compound	space group	functional	remark	formation energy referenced to the P312 phases of BaIrPtO6 and BaIrPtS6 [meV per atom]
BaIrPtS4O2	C2	OFR2	doubtful: it includes the strain energy of another functional's geometry	-11.59